First-principles data

formula  symmetry  system  theory  largest spin moment on one atom [μB]
C4H12Br4CuN2  C2/c  P = 12 GPa  r²SCAN+D3(BJ)  0.465
V4Co3O6F6  C2  -  PBE+U  2.750
V2Bi5O12  C2/m  spins ferromagnetic  PBEsol  0.379
Ni5Ba6O15  R32  -  PBEsol  1.504